Compound  Symmetry  Case  Method  Result
tetragonal Sr4MgAg  P4/mmm  lattice fixed to that of Ca4MgAg  r2SCAN  D(E) averaged from about 0.2 eV below to about 0.2 eV above EF 0.882 states/eV per atom; direction-averaged Drude plasma frequency 3.684 eV; intraband plasma frequency ωp (E ∥ ab) 3.721 eV; intraband plasma frequency ωp (E ∥ c) 3.608 eV; ρ0λ averaged over transport directions 16.94 10⁻¹⁶ Ω m²; resistivity–mean free path product in the basal plane 16.01 10⁻¹⁶ Ω m²
tetragonal MoRu3Al2  P4/mmm  lattice fixed to that of MoRu3Si2  HSE12s  D(E) averaged from about 0.2 eV below to about 0.2 eV above EF 0.449 states/eV per atom
alpha-VIr  Cmmm  -  AM05  D(E) averaged from about 0.2 eV below to about 0.2 eV above EF 0.682 states/eV per atom; mean Fermi velocity ⟨vF⟩ 2.784 10⁵ m/s
tetragonal EuRhSi  P4/nmm  -  r²SCAN+SOC  D(E) averaged from about 0.2 eV below to about 0.2 eV above EF 0.922 states/eV per atom; maximum local spin moment 6.521 μB; magnitude of the largest atomic orbital magnetic moment 0.304 μB